First-principles data

According to DFT-LDA, triclinic Cu<sub>2</sub>Al<sub>2</sub>Te<sub>2</sub>SeS in P1 has a hole eff. mass (directional harmonic avg.) of 0.305 m_0 and an alloy formation enthalpy from the C2 parent compounds Cu<sub>2</sub>Al<sub>2</sub>SeS<sub>3</sub> and Cu<sub>2</sub>Al<sub>2</sub>Te<sub>3</sub>Se of 16.94 meV per atom. At the r²SCAN level, tetragonal PbZnTe<sub>2</sub> in P-4m2 shows a hole eff. mass (directional harmonic avg.) of 0.504 m_0. According to r²SCAN, orthorhombic CsNa<sub>5</sub>H<sub>4</sub>F<sub>2</sub> in Cmmm has a hole eff. mass (directional harmonic avg.) of 1.055 m_0 and a highest phonon frequency at q = 0 for the cell used in the calculation of 1061 cm^-1. At the TASK level, monoclinic ScInAl<sub>2</sub>N<sub>4</sub> in C2/m (remark: doubtful) shows a hole eff. mass (directional harmonic avg.) of 0.588 m_0. According to r2SCAN+D3(BJ), cubic Rb<sub>2</sub>SrCdCl<sub>6</sub> in Fm-3m (remark: doubtful) has a hole eff. mass (directional harmonic avg.) of 1.851 m_0. At the r²SCAN level, rhombohedral BeMg<sub>3</sub>S<sub>2</sub>Te<sub>2</sub> in R3m shows a hole eff. mass (directional harmonic avg.) of 0.480 m_0. At the GGA-PBEsol level, orthorhombic Al<sub>2</sub>AsSb in Pmn2<sub>1</sub> shows a hole eff. mass (directional harmonic avg.) of 0.333 m_0, an arithmetic mean of the Voigt and Reuss shear moduli of 33.58 GPa, a Hill-averaged Young's modulus of 85.24 GPa, a Poisson's ratio from the Hill-averaged bulk and shear moduli of 0.269 and a Vickers hardness predicted by an empirical model of 5.070 GPa. According to GGA-PBEsol, Li2AgPSe4 in I-42m has a hole eff. mass (directional harmonic avg.) of 0.962 m_0, an arithmetic mean of the Voigt and Reuss shear moduli of 9.57 GPa, a Hill-averaged Young's modulus of 26.38 GPa, an elastic stiffness coefficient c<sub>11</sub> of 50.68 GPa, an elastic stiffness coefficient c<sub>12</sub> of 37.23 GPa and an elastic stiffness coefficient c<sub>13</sub> of 30.38 GPa. At the GAM level, Ca2BiIO6 in R3 shows a hole eff. mass (directional harmonic avg.) of 0.511 m_0, an arithmetic mean of the Voigt and Reuss shear moduli of 27.52 GPa, a Hill-averaged Young's modulus of 70.69 GPa, an elastic stiffness coefficient c<sub>11</sub> of 108.9 GPa and an elastic stiffness coefficient c<sub>12</sub> of 46.72 GPa. According to DFT-LDA, rhombohedral NaVCl<sub>6</sub> in R-3 (remark: doubtful: it relaxed to a cell whose proportions differ from the given one's by over 8%) has a hole eff. mass (directional harmonic avg.) of 1.066 m_0. At the r²SCAN level, Ga5PAs3Sb in Imm2 shows a hole eff. mass (directional harmonic avg.) of 0.124 m_0. At the AM05 level, trigonal BaSn<sub>2</sub>Te<sub>3</sub> in P-3m1 shows a hole eff. mass (directional harmonic avg.) of 0.177 m_0.